{"formula": "a-SiO₂ (4.1 OH/nm²)", "case": "reaction OctSH → C8H17S* + H* (by S-H scission, opening one of the surface's Si-O bonds; OctSH = 1-octanethiol), 2.90 nm² cell", "xc": "optB88-vdW//r2SCAN+rVV10", "remark": "not checked against measurements; one patch of a glass that a learned potential made; the slab has a lower form", "ΔE_rxn (separated reactants → adsorbed products, surface annealed) [eV]": -0.49}